| compound | case | theory | CQ(⁶⁹Ga) [MHz] | atomic spin population (Voronoi partitioning) [electrons] |
|---|---|---|---|---|
| hexagonal GaN | Mn_Ga–Li_Ga complex, charge 0, spin 1, about Cs symmetry, nucleus: Ga with 4 N at 1.93 to 2.01 Å, 3.2 Å from the atom with the most spin, mean of 2 alike | PBEsol on HSE06 geometries | 19.0 | 0.010 |